Computed values

Crystal, Space group, System, Theory, Remark, Result
triclinic C18H24N2O4, "P-1, triclinic", -, AK13, -, reciprocal of the direction-averaged inverse hole effective mass 2.272 m₀
rhombohedral Cu2NbVO6 (copper niobium vanadium oxide), "R3, rhombohedral", "-4.5% uniaxial strain along [0001], other dimensions held", r²SCAN, doubtful, reciprocal of the direction-averaged inverse hole effective mass 2.903 m₀
AgAlTe2, I-42d, -3% biaxial strain in the (100) plane, GGA-PBEsol, -, reciprocal of the direction-averaged inverse hole effective mass 0.238 m₀; E_strain 9.565 meV atom⁻¹; average in-plane stress (tensile positive) -1.689 GPa
B3P2As, P3m1, -, r²SCAN, -, reciprocal of the direction-averaged inverse hole effective mass 0.252 m₀
trigonal Li2Ti7Nb6O30 (lithium titanium niobium oxide), "P3, trigonal", -4.5% uniaxial strain along [1-100], LAK, doubtful, reciprocal of the direction-averaged inverse hole effective mass 2.683 m₀
monoclinic HfTi2S6 (hafnium titanium sulfide), "C2/m, monoclinic", -, GLLB-SC, -, reciprocal of the direction-averaged inverse hole effective mass 0.324 m₀
monoclinic Mg2HfZrN4 (magnesium hafnium zirconium nitride), "P2/m, monoclinic", -, GGA-PBEsol, -, reciprocal of the direction-averaged inverse hole effective mass 0.463 m₀; G_VRH 135.0 GPa; isotropic Young's modulus in the Voigt–Reuss–Hill (VRH) scheme 327.4 GPa; ν_VRH 0.213; isotropic aggregate VP 7.306 km/s
C7H5Br2NO2, P-1, -, r²SCAN+D3(BJ)-ATM, -, reciprocal of the direction-averaged inverse hole effective mass 2.851 m₀
CsGeO6Cl, P312, -0.8% uniaxial strain along [11-20], r²SCAN, doubtful, reciprocal of the direction-averaged inverse hole effective mass 5.404 m₀
monoclinic C4H8N2O3, "P2_1, monoclinic", -, rVV10, doubtful, reciprocal of the direction-averaged inverse hole effective mass 2.627 m₀
B3 beryllium sulphide, -, +2% biaxial strain in the (001) plane, PBEsol+D3(BJ), -, reciprocal of the direction-averaged inverse hole effective mass 0.463 m₀; E_strain 5.394 meV atom⁻¹; average in-plane stress (tensile positive) 3.251 GPa
triclinic C12H10Cl2HgN2O4, "P-1, triclinic", at 1 GPa, HSE06+D3(BJ), doubtful, reciprocal of the direction-averaged inverse hole effective mass 1.750 m₀